Task: estimate the r2SCAN result for rhombohedral TaWMo4Al2(11-20) [R-3m] (6.6 Å thick).
Answer: E_vac − EF 4.67 eV

Task: estimate the PET-MAD-S 1.6 (machine-learned potential) result for Zn2InPN4 [Pmn21].
Answer: formation enthalpy -0.49 eV/atom

Q: What does HISS+SOC give for hexagonal TaIrCo(10-10) [P63/mmc] (14.6 Å thick)?
A: The DOS near EF (about ±0.2 eV) is 0.325 states/eV per atom.

Q: What does HSE06 give for a neutral O interstitial in Cu2NiSnO4 [P2/m] (32-atom cell, from the pure elements) (remark: doubtful: it includes the strain energy of another functional's geometry)?
A: The formation energy is 0.42 eV.

Q: What does HSE06 give for a Hg substitutional on Al in cubic Pt7Al [Fm-3m] (sublattice concentration 1/4)?
A: The DOS near EF (about ±0.4 eV) is 0.767 states/eV per atom.

Q: What does LDA give for orthorhombic ScGa2N3(110) [Cmc21] (9.7 Å thick)?
A: The CBM depth below vacuum is 2.94 eV.

Q: What does MS-B86bl give for neutral antisite Cu on the Ag sublattice (4-fold site) in tetragonal La2Ag3CuAl4 [P-4m2] (40-atom simulation cell)?
A: The DOS near EF (about ±0.4 eV) is 0.627 states/eV per atom.

Q: What does LDA give for HfSnGe2O8 [Cmmm] (remark: doubtful: it includes the strain energy of another functional's geometry)?
A: The formation enthalpy is -2.47 eV/atom.